Computed values

Task: estimate the r2SCAN result for La3NiGaS7 [P63].
Answer: DOS-weighted average of E − E_VBM over occupied Ga 4s states -7.63 eV, 4p orbital population per Ga atom (occupied states) 1.7, 3p orbital population per S atom (occupied states) 4.7 and DOS-weighted average of E − E_VBM over occupied S 3p states -2.12 eV

Q: What does r2SCAN+rVV10 give for Cs3NaTh2Te6 [C2/m]?
A: The DOS-weighted average of E − E_VBM over occupied Te 5s states is -9.92 eV, the 5p orbital population per Te atom (occupied states) is 4.8 and the DOS-weighted average of E − E_VBM over occupied Te 5p states is -1.40 eV.

Task: estimate the r2SCAN+rVV10 result for LiIn₂AsSe₂ [I4̄m2, No. 119].
Answer: DOS-weighted average of E − E_VBM over occupied As 4p states -2.18 eV, 4p orbital population per Se atom (occupied states) 4.8 and DOS-weighted average of E − E_VBM over occupied Se 4p states -1.91 eV

Q: What does r2SCAN+rVV10 give for RbBiMnSe3 [P21/m]?
A: The DOS-weighted average of E − E_VBM over occupied Mn 3d states is -2.50 eV, the 4p orbital population per Se atom (occupied states) is 4.8 and the DOS-weighted average of E − E_VBM over occupied Se 4p states is -2.00 eV.

Q: What does r2SCAN+rVV10 give for KAsSe2 [Cc]?
A: The DOS-weighted average of E − E_VBM over occupied Se 4p states is -1.77 eV.

Q: What does r2SCAN+rVV10 give for In₄AtBr₃ [Cmmm, No. 65]?
A: The DOS-weighted average of E − E_VBM over occupied Br 4p states is -3.46 eV.

Q: What does r2SCAN+U+rVV10 give for KYCrCl6 [C2/c]?
A: The DOS-weighted average of E − E_VBM over occupied Cl 3p states is -3.66 eV.

Task: estimate the r2SCAN+rVV10 result for GeSCl [Cm, No. 8].
Answer: DOS-weighted average of E − E_VBM over occupied Cl 3p states -2.72 eV

Task: estimate the r2SCAN+rVV10 result for calcium yttrium silver telluride (CaYAgTe₃) [Pnma, No. 62].
Answer: DOS-weighted average of E − E_VBM over occupied Te 5p states -2.34 eV

Q: What does r2SCAN+U+rVV10 give for RbBiCo2Cl8 [R-3]?
A: The DOS-weighted average of E − E_VBM over occupied Co 3d states is -3.02 eV, the 3p orbital population per Cl atom (occupied states) is 5.6 and the DOS-weighted average of E − E_VBM over occupied Cl 3p states is -2.07 eV.

Task: estimate the r2SCAN+rVV10 result for holmium silver telluride (HoAgTe₂) [P4̄2₁m, No. 113].
Answer: DOS-weighted average of E − E_VBM over occupied Te 5p states -2.65 eV

Q: What does r2SCAN give for HgGa₄As₄S [R3m, No. 160]?
A: The DOS-weighted average of E − E_VBM over occupied As 4s states is -10.96 eV, the 4p orbital population per As atom (occupied states) is 3.7, the DOS-weighted average of E − E_VBM over occupied As 4p states is -2.96 eV, the 3p orbital population per S atom (occupied states) is 4.9 and the DOS-weighted average of E − E_VBM over occupied S 3p states is -3.10 eV.